Mo3Ru2Ni (space group P-6m2), (11-20)-oriented surface, 8.2 Å thin film by HISS → DOS within ~0.2 eV of E_F 0.685 states/eV per atom
Ir3Co4Pt (space group P4mm), (110)-oriented surface, 9.3 Å thin film by r2SCAN meta-GGA → DOS within ~0.2 eV of E_F 1.091 states/eV per atom, DOS spin polarization near E_F -27.77 %, largest atomic spin magnetic moment 2.189 μB
BaCuGe3 (space group I4mm) by HSE06 hybrid DFT → DOS within ~0.2 eV of E_F 0.171 states/eV per atom
Au2Cu3 (space group R-3m), (0001)-oriented surface, 3.6 Å thin film by HSE12 (remark: doubtful: the k-mesh, or the interpolation on it, may be too coarse) → DOS within ~0.2 eV of E_F 0.389 states/eV per atom
ScHfSn (space group P4/nmm), (100)-oriented surface, 8.4 Å thin film by DFT (PBEsol) → DOS within ~0.2 eV of E_F 1.007 states/eV per atom
La2Zn2In (space group P4/mbm) by AM05 → DOS within ~0.2 eV of E_F 0.905 states/eV per atom
Mg5Zn4 (space group I4/mmm), (100)-oriented surface, 8.7 Å thin film by DFT-LDA (remark: doubtful) → DOS within ~0.2 eV of E_F 0.447 states/eV per atom
MgNi4P2 (space group R-3m), (11-20)-oriented surface, 5.6 Å thin film by SOGGA → DOS within ~0.2 eV of E_F 0.595 states/eV per atom